Q: What does DFT-PBEsol give for hexagonal PbMnY in P63/mmc (at the lattice parameters of ScMnPb)?
A: The density of states N(E) averaged over approximately EF ± 0.2 eV is 0.715 states/eV per atom, the spin polarization P close to the Fermi level is -48.76 % and the largest on-site spin moment is 3.049 Bohr magnetons.

Task: estimate the DFT-PBEsol result for Ca2Ag3Au in R-3m.
Answer: density of states N(E) averaged over approximately EF ± 0.2 eV 0.621 states/eV per atom, isotropic shear modulus μ (Hill approximation) 20.99 GPa, Hill-averaged Young's modulus 57.42 GPa, C11 105.5 GPa, C12 59.84 GPa and C13 52.95 GPa

Q: What does WC give for LaCo2Ag in P4/mmm?
A: The density of states N(E) averaged over approximately EF ± 0.2 eV is 1.232 states/eV per atom, the average vF is 2.155 10⁵ m/s, the spin polarization P close to the Fermi level is -82.56 % and the largest on-site spin moment is 0.783 Bohr magnetons.

Task: estimate the DFT (LDA) result for tetragonal CoNiTa4 in I422 (+1.5% strain applied along the [001] axis).
Answer: density of states N(E) averaged over approximately EF ± 0.2 eV 0.937 states/eV per atom, strain energy Es 3.281 meV per atom and axial stress under uniaxial loading (tensile positive) 4.780 GPa

Task: estimate the DFT-r2SCAN result for hexagonal Mo3Ta3Ge2Si in P-62m.
Answer: density of states N(E) averaged over approximately EF ± 0.2 eV 0.314 states/eV per atom

Q: What does rVV10 give for tetragonal Hf3Se2 in I4/mmm (+0.5% strain applied along the [110] axis)?
A: The density of states N(E) averaged over approximately EF ± 0.2 eV is 0.336 states/eV per atom, the strain energy Es is 0.441 meV per atom and the axial stress under uniaxial loading (tensile positive) is 1.117 GPa.

Task: estimate the DFT-HSE06 result for rhombohedral Zn3RhCa2 in R-3m.
Answer: density of states N(E) averaged over approximately EF ± 0.2 eV 0.519 states/eV per atom, isotropic shear modulus μ (Hill approximation) 28.17 GPa, Hill-averaged Young's modulus 74.01 GPa, C11 101.3 GPa, C12 47.16 GPa and C13 45.38 GPa

Task: estimate the DFT-HSE06 result for hexagonal MoNbTe4 in P-6m2.
Answer: density of states N(E) averaged over approximately EF ± 0.2 eV 0.408 states/eV per atom

Q: What does DFT (LDA) give for monoclinic Pt2HfGe3 in Pm?
A: The density of states N(E) averaged over approximately EF ± 0.2 eV is 0.582 states/eV per atom.

Task: estimate the DFT-PBEsol result for tetragonal In3AuBa in I4mm ((110)-plane biaxial strain: +2%).
Answer: density of states N(E) averaged over approximately EF ± 0.2 eV 0.404 states/eV per atom, strain energy Es 5.513 meV per atom and average in-plane stress (tensile positive) 1.578 GPa

Task: estimate the PBEsol+SOC result for RhNiCu in P3m1.
Answer: density of states N(E) averaged over approximately EF ± 0.2 eV 1.200 states/eV per atom, largest on-site spin moment 0.645 Bohr magnetons and magnitude of the largest atomic orbital magnetic moment 0.056 Bohr magnetons

Q: What does rMS-RPBEl give for tetragonal Ga2YLa in P4/mmm?
A: The density of states N(E) averaged over approximately EF ± 0.2 eV is 0.531 states/eV per atom and the average vF is 4.271 10⁵ m/s.

Task: estimate the DFT-HSE06 result for cubic Au3Ge in Pm-3m.
Answer: density of states N(E) averaged over approximately EF ± 0.2 eV 0.267 states/eV per atom, isotropic shear modulus μ (Hill approximation) 8.91 GPa, Hill-averaged Young's modulus 26.07 GPa, C11 130.6 GPa, C12 113.2 GPa and C44 9.04 GPa

Task: estimate the r2SCAN+SOC result for tetragonal FeSrN in P4/nmm.
Answer: density of states N(E) averaged over approximately EF ± 0.2 eV 0.252 states/eV per atom, largest on-site spin moment 2.879 Bohr magnetons and magnitude of the largest atomic orbital magnetic moment 0.063 Bohr magnetons

Task: estimate the LAK result for tetragonal Al3N2Sb in I-4m2.
Answer: density of states N(E) averaged over approximately EF ± 0.2 eV 0.277 states/eV per atom

Task: estimate the TM result for TiCu2Ga in F-43m.
Answer: density of states N(E) averaged over approximately EF ± 0.2 eV 0.502 states/eV per atom, average vF 3.873 10⁵ m/s and relative total energy (Fm-3m phase taken as zero) 58.33 meV per atom